Calculated properties

Compound	Theory	Remark	Result
CoH(PF₃)₂(ads) → Co(PF₃)₂(ads) + H(ads) on Si-terminated CoSi₂(111)	rev-vdW-DF2	this method missed its lab check	activation barrier from the adsorbed reactant 0.09 eV
CH₃NCH* fragmentation step giving CH₃N* + CH* on an Mo(110) slab	rev-vdW-DF2	this method missed its lab check	activation barrier from the adsorbed reactant 0.79 eV
bond scission of adsorbed BH₃ that gives BH₂* and H* on rhodium (111)	rev-vdW-DF2	this method missed its lab check	activation barrier from the adsorbed reactant 0.10 eV; energy of the transition state relative to the gas-phase reactant -2.59 eV
dissociation of adsorbed N₂H₄ into 2 adsorbed NH₂ on Cu(111)	rev-vdW-DF2	this method missed its lab check	activation barrier from the adsorbed reactant 0.82 eV; energy of the transition state relative to the gas-phase reactant 0.02 eV